{"compound": "CF2 adsorbed on hydroxylated monoclinic HfO2(-111), with 2.3 terminal OH, 2.3 bridging OH and 2.3 H2O per nm²", "system": "intact molecule, surface coverage 0.76 nm^-2", "method": "r²SCAN+rVV10", "remark": "at best metastable, as a reacted form is lower in r2SCAN+rVV10; a bond of the surface opens", "distortion energy of the surface on adsorption [eV]": 1.62, "energy cost of distorting the adsorbate from its free geometry to its adsorbed geometry [eV]": 0.65, "interaction energy of the deformed adsorbate and surface [eV]": -3.89, "non-local van der Waals contribution to the adsorption energy [eV]": -0.27, "ΔZPVE upon adsorption [eV]": 0.09, "highest adsorbate harmonic frequency [cm-1]": 1170}
{"compound": "TiBr4/Si(100) adsorption system, bare p(2×2) substrate with buckled dimers", "system": "intact molecule, surface coverage 0.85 nm^-2", "method": "r²SCAN+rVV10", "remark": "partly dissociated, with a bond stretched by over 18%; the gap nearly closes, so it's sensitive to the cell and method; at best metastable, as a reacted form is lower in r2SCAN+rVV10", "distortion energy of the surface on adsorption [eV]": 0.72, "energy cost of distorting the adsorbate from its free geometry to its adsorbed geometry [eV]": 3.33, "interaction energy of the deformed adsorbate and surface [eV]": -6.33, "non-local van der Waals contribution to the adsorption energy [eV]": -0.48, "ΔZPVE upon adsorption [eV]": 0.00, "highest adsorbate harmonic frequency [cm-1]": 357}
{"compound": "CoCp(CO)2 adsorbed on TiN(111), with a full layer of O in the places of the next N", "system": "intact molecule, surface coverage 1.08 nm^-2", "method": "r²SCAN+rVV10", "remark": "an idealized termination", "distortion energy of the surface on adsorption [eV]": 0.01, "energy cost of distorting the adsorbate from its free geometry to its adsorbed geometry [eV]": 0.01, "interaction energy of the deformed adsorbate and surface [eV]": -0.63, "non-local van der Waals contribution to the adsorption energy [eV]": -0.47}
{"compound": "NO adsorbed on the hydroxylated bixbyite Y2O3 (111) surface (3.1 bridging OH nm⁻²)", "system": "intact molecule, surface coverage 0.52 nm^-2", "method": "r²SCAN+rVV10", "distortion energy of the surface on adsorption [eV]": 0.47, "energy cost of distorting the adsorbate from its free geometry to its adsorbed geometry [eV]": 0.59, "interaction energy of the deformed adsorbate and surface [eV]": -1.69, "non-local van der Waals contribution to the adsorption energy [eV]": -0.15, "ΔZPVE upon adsorption [eV]": 0.05, "highest adsorbate harmonic frequency [cm-1]": 1313}
{"compound": "adsorbed HF on Ge(111):H with every surface Ge site bearing one H", "system": "intact molecule, surface coverage 0.80 nm^-2", "method": "r²SCAN+rVV10", "distortion energy of the surface on adsorption [eV]": 0.02, "energy cost of distorting the adsorbate from its free geometry to its adsorbed geometry [eV]": 0.01, "interaction energy of the deformed adsorbate and surface [eV]": -0.19, "non-local van der Waals contribution to the adsorption energy [eV]": -0.06, "ΔZPVE upon adsorption [eV]": 0.04, "highest adsorbate harmonic frequency [cm-1]": 3766}
{"compound": "Co(CO)3(NO)/Co(0001), clean surface", "system": "intact molecule, surface coverage 1.19 nm^-2", "method": "r²SCAN+rVV10", "distortion energy of the surface on adsorption [eV]": 0.33, "energy cost of distorting the adsorbate from its free geometry to its adsorbed geometry [eV]": 1.98, "interaction energy of the deformed adsorbate and surface [eV]": -4.99, "non-local van der Waals contribution to the adsorption energy [eV]": -0.70}
{"compound": "H2S over fluorinated m-ZrO2(001) (7.5 F_br per nm²)", "system": "intact molecule, surface coverage 0.93 nm^-2", "method": "r²SCAN+rVV10", "distortion energy of the surface on adsorption [eV]": 0.15, "energy cost of distorting the adsorbate from its free geometry to its adsorbed geometry [eV]": 0.01, "interaction energy of the deformed adsorbate and surface [eV]": -1.03, "non-local van der Waals contribution to the adsorption energy [eV]": -0.19, "ΔZPVE upon adsorption [eV]": 0.09, "highest adsorbate harmonic frequency [cm-1]": 2678}
{"compound": "AlMe2(OiPr) adsorbed on amorphous Si3N4 with 4.3 NH2 and 4.3 NH per nm²", "system": "intact molecule, surface coverage 0.86 nm^-2", "method": "r²SCAN+rVV10", "remark": "one small patch, and a learned potential made the glass; the surface is metastable, as it has a lower form", "distortion energy of the surface on adsorption [eV]": 0.30, "energy cost of distorting the adsorbate from its free geometry to its adsorbed geometry [eV]": 0.66, "interaction energy of the deformed adsorbate and surface [eV]": -2.93, "non-local van der Waals contribution to the adsorption energy [eV]": -0.53}